DFT results

C₁₂H₁₆Br₂N₄NiO₄ (P2₁/c, monoclinic); r2SCAN+rVV10; N 2p orbital occupancy per atom: 3.8; nitrogen 2p band centre (filled states only, valence band top at zero): -5.71 eV; H 1s orbital occupancy per atom: 0.5; hydrogen 1s band centre (filled states only, valence band top at zero): -7.01 eV; Ni 3d orbital occupancy per atom: 8.2; nickel 3d band centre (filled states only, valence band top at zero): -1.49 eV
ZrTa₂Pd₉ (I4/mmm, tetragonal); DFT (r2SCAN); Zr 4d orbital occupancy per atom: 2.8; Zr 4d-band center vs. E_F (occupied states): -2.92 eV; Ta 5d orbital occupancy per atom: 3.7; Ta 5d-band center vs. E_F (occupied states): -3.21 eV; Pd 4d orbital occupancy per atom: 9.2; Pd 4d-band center vs. E_F (occupied states): -3.44 eV
In3Ta3O6(BO3)2 (P-62m); DFT (r2SCAN); In 5s orbital occupancy per atom: 1.9; indium 5s band centre (filled states only, valence band top at zero): -1.50 eV; In 5p orbital occupancy per atom: 0.5; indium 5p band centre (filled states only, valence band top at zero): -4.13 eV; Ta 5d orbital occupancy per atom: 2.3; tantalum 5d band centre (filled states only, valence band top at zero): -5.37 eV
cubic yttrium trihydride; DFT (r2SCAN); Y 4d orbital occupancy per atom: 2.0; Y 4d-band center vs. E_F (occupied states): -5.68 eV; H 1s orbital occupancy per atom: 1.2; H 1s-band center vs. E_F (occupied states): -5.87 eV
AgCuF5 (C2/m); r2SCAN+U+rVV10; Ag 4d orbital occupancy per atom: 9.2; silver 4d band centre (filled states only, valence band top at zero): -2.78 eV; Cu 3d orbital occupancy per atom: 8.7; copper 3d band centre (filled states only, valence band top at zero): -5.70 eV; F 2p orbital occupancy per atom: 5.6; fluorine 2p band centre (filled states only, valence band top at zero): -3.40 eV
TiPt₄Al₃ (Pmma, orthorhombic); DFT (r2SCAN); Ti 3d orbital occupancy per atom: 2.8; Ti 3d-band center vs. E_F (occupied states): -2.93 eV; Pt 5d orbital occupancy per atom: 9.0; Pt 5d-band center vs. E_F (occupied states): -4.53 eV; Al 3p orbital occupancy per atom: 2.3; Al 3p-band center vs. E_F (occupied states): -4.99 eV
CaGaSn (P63/mmc); DFT (r2SCAN); Sn 5p orbital occupancy per atom: 3.3; Sn 5p-band center vs. E_F (occupied states): -2.83 eV
La₂PdAu (P2₁/m, monoclinic); DFT (r2SCAN); Au 5d orbital occupancy per atom: 9.5; Au 5d-band center vs. E_F (occupied states): -5.18 eV
Ag₂InF₆ (P4₂/mnm, tetragonal); DFT (r2SCAN); Ag 4d orbital occupancy per atom: 9.6; Ag 4d-band center vs. E_F (occupied states): -1.83 eV; In 5s orbital occupancy per atom: 0.4; In 5s-band center vs. E_F (occupied states): -6.45 eV; In 5p orbital occupancy per atom: 0.5; In 5p-band center vs. E_F (occupied states): -4.82 eV
Ba₈Au₄Zn (C2/m, monoclinic); DFT (r2SCAN); Ba 5p orbital occupancy per atom: 6.0; Ba 5p-band center vs. E_F (occupied states): -14.52 eV; Au 5d orbital occupancy per atom: 9.8; Au 5d-band center vs. E_F (occupied states): -4.79 eV; Zn 3d orbital occupancy per atom: 10; Zn 3d-band center vs. E_F (occupied states): -7.16 eV
LaRhPdGe₂ (P4/nmm, tetragonal); DFT (r2SCAN); La 5d orbital occupancy per atom: 2.1; La 5d-band center vs. E_F (occupied states): -2.54 eV; La 4f orbital occupancy per atom: 0.2; La 4f-band center vs. E_F (occupied states): -1.90 eV; Rh 4d orbital occupancy per atom: 8.3; Rh 4d-band center vs. E_F (occupied states): -2.69 eV
PbC2O4·2H2O (Pnma); r2SCAN+rVV10; C 2p orbital occupancy per atom: 1.9; carbon 2p band centre (filled states only, valence band top at zero): -6.89 eV; O 2p orbital occupancy per atom: 4.8; oxygen 2p band centre (filled states only, valence band top at zero): -4.00 eV
As₂Se₃ (arsenic triselenide) (P-1, triclinic); r2SCAN+rVV10; As 4s orbital occupancy per atom: 1.8; arsenic 4s band centre (filled states only, valence band top at zero): -10.57 eV; As 4p orbital occupancy per atom: 2.9; Se 4p orbital occupancy per atom: 4.3; selenium 4p band centre (filled states only, valence band top at zero): -2.67 eV
Mn₂NiRh₅B₂ (P4/mbm, tetragonal); DFT (r2SCAN); Mn 3d orbital occupancy per atom: 5.4; Mn 3d-band center vs. E_F (occupied states): -3.02 eV; Ni 3d orbital occupancy per atom: 8.6; Ni 3d-band center vs. E_F (occupied states): -2.11 eV; Rh 4d orbital occupancy per atom: 8.3; Rh 4d-band center vs. E_F (occupied states): -2.98 eV
CaBiMnO₅ (P2₁/c, monoclinic); r2SCAN+U; O 2p orbital occupancy per atom: 5.0; oxygen 2p band centre (filled states only, valence band top at zero): -3.14 eV
Cs₂LiSrBr₅ (Cmc2₁, orthorhombic); r2SCAN+rVV10; Cs 5p orbital occupancy per atom: 6.0; cesium 5p band centre (filled states only, valence band top at zero): -6.29 eV; Br 4p orbital occupancy per atom: 5.8; bromine 4p band centre (filled states only, valence band top at zero): -0.96 eV